DFT results

1. GaN (F$\bar{4}$3m, #216), under uniaxial tension along [100], all other stress components relaxed: r2SCAN lowest phonon frequency at 25% tensile strain (small-supercell wavevectors, translational modes excluded, negative if imaginary) 3.16 THz, lowest phonon frequency at 32.5% tensile strain (small-supercell wavevectors, translational modes excluded, negative if imaginary) 2.16 THz
2. VAl3 (I4/mmm), D022 structure, in tension along [001], other stresses relaxed: r2SCAN (remark: run without spin, though a magnetic state lies lower at the highest stress; past the first instability in r2SCAN) lowest phonon frequency at 17.5% tensile strain (small-supercell wavevectors, translational modes excluded, negative if imaginary) 0.30 THz, lowest phonon frequency at 20% tensile strain (small-supercell wavevectors, translational modes excluded, negative if imaginary) -2.49 THz
3. AlSb (F$\bar{4}$3m, #216), under uniaxial tension along [100], all other stress components relaxed: r2SCAN lowest phonon frequency at 27.5% tensile strain (small-supercell wavevectors, translational modes excluded, negative if imaginary) 1.45 THz
4. Rh (Fm$\bar{3}$m, #225), under (001)[110] shear, all other stress components relaxed: r2SCAN (remark: past the first instability in r2SCAN) min. phonon freq. (14% shear strain, small-supercell q-points, excl. Γ acoustic modes, imaginary if < 0) -1.52 THz, min. phonon freq. (17.5% shear strain, small-supercell q-points, excl. Γ acoustic modes, imaginary if < 0) -3.03 THz
5. CdTe (F$\bar{4}$3m, #216), under negative hydrostatic pressure: r2SCAN (remark: past the first instability in r2SCAN) lowest phonon frequency at 12% mean linear strain (small-supercell wavevectors, translational modes excluded, negative if imaginary) -0.54 THz
6. PtAl$_2$ (Fm$\bar{3}$m, #225), CaF2-type, under pure shear stress on (001) along [110]: r2SCAN (remark: past the first instability in r2SCAN) min. phonon freq. (10.5% shear strain, small-supercell q-points, excl. Γ acoustic modes, imaginary if < 0) -0.27 THz, min. phonon freq. (14% shear strain, small-supercell q-points, excl. Γ acoustic modes, imaginary if < 0) -1.28 THz, min. phonon freq. (17.5% shear strain, small-supercell q-points, excl. Γ acoustic modes, imaginary if < 0) -1.81 THz, min. phonon freq. (28% shear strain, small-supercell q-points, excl. Γ acoustic modes, imaginary if < 0) -2.45 THz, min. phonon freq. (42% shear strain, small-supercell q-points, excl. Γ acoustic modes, imaginary if < 0) -3.18 THz
7. TiO$_2$ (P4$_2$/mnm, #136), rutile-type lattice, shear plane (010), shear direction [001], with relaxation of all other stresses: r2SCAN (remark: past the first instability in r2SCAN) min. phonon freq. (3.5% shear strain, small-supercell q-points, excl. Γ acoustic modes, imaginary if < 0) -1.72 THz, min. phonon freq. (7% shear strain, small-supercell q-points, excl. Γ acoustic modes, imaginary if < 0) -3.64 THz, min. phonon freq. (14% shear strain, small-supercell q-points, excl. Γ acoustic modes, imaginary if < 0) -6.44 THz, min. phonon freq. (21% shear strain, small-supercell q-points, excl. Γ acoustic modes, imaginary if < 0) -8.86 THz, min. phonon freq. (31.5% shear strain, small-supercell q-points, excl. Γ acoustic modes, imaginary if < 0) -11.87 THz
8. GeTe (R3m, #160), polar rhombohedral phase, uniaxial tensile stress along [2$\bar{1}$$\bar{1}$3], lateral stresses relaxed: r2SCAN lowest phonon frequency at 8.8% tensile strain (small-supercell wavevectors, translational modes excluded, negative if imaginary) 1.01 THz